Computed values

At the r2SCAN level, ordered AlSe0.5S0.5 (space group Cmme, No. 67) (periodic 2/2 multilayer) shows a hole mass (harmonic mean over directions) of 0.258 m_e.
At the r2SCAN level, Mg2Zn2Cd2S4TeSe (space group Cm, No. 8) (periodic 1/1 multilayer) shows a hole mass (harmonic mean over directions) of 0.353 m_e.
At the rev-vdW-DF2 level, InAsSSe2 (space group P3m1) (remark: doubtful) shows a hole mass (harmonic mean over directions) of 0.578 m_e.
At the PBEsol level, ZnSe (space group P4_2/mnm, No. 136) shows a hole mass (harmonic mean over directions) of 0.286 m_e. Measurements on ZnSe (phase not stated) find a hole mass of 0.6 m_e (300 K, zincblende and wurtzite not distinguished).
According to HSE06, NaLiCa2Cl6 (space group R3, No. 146) (periodic 2/2 multilayer) has a hole mass (harmonic mean over directions) of 1.446 m_e.
According to LDA, RbTlF2 (space group Pmma, No. 51) (periodic 4/4 multilayer) has a hole mass (harmonic mean over directions) of 0.799 m_e.
At the LDA level, SrTiO3 (space group Amm2) (remark: doubtful) shows a hole mass (harmonic mean over directions) of 1.110 m_e.
According to HSE06, MgMnW2O8 (space group P2, No. 3) (periodic 1/1 multilayer) (remark: not the ground state; doubtful) has a hole mass (harmonic mean over directions) of 2.225 m_e.